DFT results

1. ordered Mg2Si0.5Ge0.5 in P4/mmm: r²SCAN θD from the mean sound velocity 524.9 K
2. MoCo2Cu in I4/mmm: HSE06 θD from the mean sound velocity 481.5 K
3. Pd5Ag2Au2Sn3 in Imm2: GGA-PBEsol θD from the mean sound velocity 192.4 K
4. Cd2Zn2S3Se in Cm: Stillinger-Weber (force field) θD from the mean sound velocity 320.8 K
5. CaZnAl in Imm2: GGA-PBEsol θD from the mean sound velocity 394.4 K
6. SrRhO6I in P312: GGA-PBEsol θD from the mean sound velocity 400.4 K
7. Ti2Pt2GaSb in I-42d: GGA-PBEsol θD from the mean sound velocity 304.4 K
8. MgCu2SiS2Te2 in Fmm2: r²SCAN θD from the mean sound velocity 283.9 K
9. In5NP3As in Cm: GGA-PBEsol θD from the mean sound velocity 285.2 K
10. SiGe4C3 in I-42m: PET-OMAD-S+D3(BJ) (machine-learned potential) θD from the mean sound velocity 608.9 K
11. Ni5Cu4 in I4/mmm: GGA-PBEsol θD from the mean sound velocity 441.3 K
12. La2PtN2 in Fmmm: GGA-PBEsol θD from the mean sound velocity 317.8 K
13. SnSi2N4 in Pm: MACE-MPA-0 (machine-learned potential) θD from the mean sound velocity 556.3 K
14. BaMgY2O5 in Immm: GGA-PBEsol θD from the mean sound velocity 517.1 K
15. TaMo5 in C2/m: r²SCAN θD from the mean sound velocity 427.4 K
16. MoIr4Cu3Al4 in C2: GGA-PBEsol θD from the mean sound velocity 368.2 K
17. InGa6P3NSb3 in Cm: PET-OMat-S (machine-learned potential) θD from the mean sound velocity 295.2 K
18. Ti2ZnAl in P4/mmm: GGA-PBEsol θD from the mean sound velocity 450.1 K
19. Sc5Co in C2/m: GGA-PBEsol θD from the mean sound velocity 370.4 K
20. InAl3P2As2 in Cm: r²SCAN θD from the mean sound velocity 400.7 K
21. La4PSe2S in I4/mmm: r²SCAN θD from the mean sound velocity 293.9 K
22. Sr2SiO4 in P21/m: GGA-PBEsol θD from the mean sound velocity 335.3 K
23. InTaO3 in C2/m: r²SCAN θD from the mean sound velocity 178.9 K
24. Ru4Ni in Immm: GGA-PBEsol θD from the mean sound velocity 543.3 K
25. Sc3AlN4 in P-43m: GGA-PBEsol θD from the mean sound velocity 537.8 K
26. Sr2Ga3 in Cmcm: GGA-PBEsol θD from the mean sound velocity 265.3 K
27. Ta11NbSe48I4 in P2: PET-OMat-S (machine-learned potential) θD from the mean sound velocity 107.4 K
28. Rb2HgGeSe4 in I-42m: GGA-PBEsol θD from the mean sound velocity 146.2 K
29. AuInTe4 in P-1: r²SCAN θD from the mean sound velocity 154.0 K
30. ordered CoSn0.5Ge0.5 in P2_1/c: r²SCAN θD from the mean sound velocity 368.9 K
31. Ti4NbMo3Fe4 in P2/m: MACE-MPA-0 (machine-learned potential) θD from the mean sound velocity 361.7 K
32. ScZnSn in Pnma: GGA-PBEsol θD from the mean sound velocity 289.9 K